r²SCAN run on Zr2TiPt4Si4 (Immm), +2.4% uniaxial strain along [010] finished: maximum distance from Si to its first-shell neighbors = 2.970 Å, average lateral strain = -0.662 %
GGA-PBEsol run on Hf2NbAl (Cmcm, orthorhombic), -2% uniaxial strain along [001] finished: theoretical bandgap energy = 0.00 eV